Computed values

Formula  Case  Theory  Remark  Trap energy ET − EV for the +4/+3 transition, with respect to the a-In2O3 valence band [eV]
an In vacancy with added 3 H near the interface of amorphous HfO2 on amorphous In2O3  3.0 Å into the amorphous In2O3 from interface 1  hybrid DFT (HSE06)  one site in one model; a metastable level; the glass itself may hold the carrier; includes a wider rearrangement of the stack; this method missed its lab check  0.72